{"compound": "hexagonal Y3RuIn3Sn2", "space_group": "P-62m", "method": "r²SCAN", "electrons per atom (filled shells, In 5p)": 2.1, "band centre from the Fermi level (filled shells, In 5p) [eV]": -3.06, "electrons per atom (filled shells, Sn 5s)": 1.3, "band centre from the Fermi level (filled shells, Sn 5s) [eV]": -7.84, "electrons per atom (filled shells, Sn 5p)": 3.1, "band centre from the Fermi level (filled shells, Sn 5p) [eV]": -2.58}
{"compound": "triclinic CaCr2(P2O7)2", "space_group": "P1", "method": "r²SCAN+U", "electrons per atom (filled shells, Cr 3d)": 4.0, "band centre from the valence band top (filled shells, Cr 3d) [eV]": -2.38, "electrons per atom (filled shells, P 3p)": 1.1, "band centre from the valence band top (filled shells, P 3p) [eV]": -6.06, "electrons per atom (filled shells, O 2p)": 5.0, "band centre from the valence band top (filled shells, O 2p) [eV]": -3.64}
{"compound": "trigonal Ba3Ag2PuO9", "space_group": "P-3m1", "method": "r²SCAN", "electrons per atom (filled shells, Pu 5f)": 4.8, "band centre from the Fermi level (filled shells, Pu 5f) [eV]": -3.00, "electrons per atom (filled shells, O 2p)": 4.9, "band centre from the Fermi level (filled shells, O 2p) [eV]": -3.09}
{"compound": "K2Pa2NpSe6", "space_group": "C2/m", "method": "r²SCAN+rVV10", "electrons per atom (filled shells, K 3p)": 6.0, "band centre from the valence band top (filled shells, K 3p) [eV]": -15.20, "electrons per atom (filled shells, Pa 6d)": 2.3, "electrons per atom (filled shells, Pa 5f)": 1.9, "band centre from the valence band top (filled shells, Pa 5f) [eV]": -1.00, "electrons per atom (filled shells, Np 6d)": 1.9}
{"compound": "orthorhombic SrNi3B", "space_group": "Imma", "method": "r²SCAN", "electrons per atom (filled shells, Ni 3d)": 8.9, "band centre from the Fermi level (filled shells, Ni 3d) [eV]": -1.78, "electrons per atom (filled shells, B 2p)": 2.8, "band centre from the Fermi level (filled shells, B 2p) [eV]": -3.85}
{"compound": "monoclinic SrTh(PO4)2", "space_group": "C2", "method": "r²SCAN", "electrons per atom (filled shells, Th 6d)": 1.3, "band centre from the valence band top (filled shells, Th 6d) [eV]": -3.77, "electrons per atom (filled shells, Th 5f)": 0.6, "band centre from the valence band top (filled shells, Th 5f) [eV]": -2.35, "electrons per atom (filled shells, P 3p)": 1.0, "band centre from the valence band top (filled shells, P 3p) [eV]": -4.75}
{"compound": "Mg2IrPt", "space_group": "P4/mmm", "method": "r²SCAN", "electrons per atom (filled shells, Ir 5d)": 8.6, "band centre from the Fermi level (filled shells, Ir 5d) [eV]": -1.94, "electrons per atom (filled shells, Pt 5d)": 9.4, "band centre from the Fermi level (filled shells, Pt 5d) [eV]": -3.15}
{"compound": "orthorhombic CsTmZnTe3", "space_group": "Cmcm", "method": "r²SCAN+rVV10", "electrons per atom (filled shells, Cs 5p)": 6.0, "band centre from the valence band top (filled shells, Cs 5p) [eV]": -8.64, "electrons per atom (filled shells, Tm 5d)": 1.9, "electrons per atom (filled shells, Zn 3d)": 10, "band centre from the valence band top (filled shells, Zn 3d) [eV]": -7.00, "electrons per atom (filled shells, Te 5s)": 1.8}
{"compound": "monoclinic C8H5MnO3", "space_group": "P21/c", "method": "r²SCAN+rVV10", "electrons per atom (filled shells, Mn 3d)": 5.9, "band centre from the valence band top (filled shells, Mn 3d) [eV]": -1.35, "electrons per atom (filled shells, H 1s)": 0.7, "band centre from the valence band top (filled shells, H 1s) [eV]": -6.35, "electrons per atom (filled shells, C 2p)": 2.6, "band centre from the valence band top (filled shells, C 2p) [eV]": -4.90}
{"compound": "cubic HfNbMnFe", "space_group": "F-43m", "method": "r²SCAN", "electrons per atom (filled shells, Hf 5d)": 3.1, "band centre from the Fermi level (filled shells, Hf 5d) [eV]": -2.52, "electrons per atom (filled shells, Nb 4d)": 4.3, "band centre from the Fermi level (filled shells, Nb 4d) [eV]": -2.60, "electrons per atom (filled shells, Mn 3d)": 6.0, "band centre from the Fermi level (filled shells, Mn 3d) [eV]": -1.58}
{"compound": "tetragonal BaYCuFeO5", "space_group": "P4mm", "method": "r²SCAN+U", "electrons per atom (filled shells, Fe 3d)": 5.7, "band centre from the valence band top (filled shells, Fe 3d) [eV]": -5.93, "electrons per atom (filled shells, O 2p)": 5.1, "band centre from the valence band top (filled shells, O 2p) [eV]": -3.15}
{"compound": "rhombohedral BaCaZn17", "space_group": "R3m", "method": "r²SCAN", "electrons per atom (filled shells, Ba 5p)": 6.0, "band centre from the Fermi level (filled shells, Ba 5p) [eV]": -13.05, "electrons per atom (filled shells, Zn 3d)": 10, "band centre from the Fermi level (filled shells, Zn 3d) [eV]": -7.61}